First-principles data

We ran DFT (r2SCAN) on amorphous Ta55Hf27Nb10Mg8 oxide (remark: a learned potential made the glass) and found that its static relative permittivity εr is 18.8.
When a-Zr0.53Si0.39Ta0.08O2.04 is calculated with r2SCAN+rVV10 (remark: a learned potential made the glass), the mass density is 4.329 g/cm^3, the Young modulus is 94.5 GPa, the mean cationic coordination number ⟨CN⟩ is 5.23, the bond length averaged over all bonds is 1.957 angstrom and the energy of formation ΔEf is -3.30 eV/atom.
We ran r2SCAN with HSE06's shift on a-LaYSrOxNy (La:Y:Sr = 54:36:10, O:N = 61:39) (remark: a learned potential made the glass) and found that its computed Tauc-plot optical bandgap is 2.80 eV and its n (λ = 633 nm) is 2.359.
We ran DFT (r2SCAN) on amorphous In44Zn34Sn22 oxide (remark: a learned potential made the glass) and found that its static relative permittivity εr is 15.5.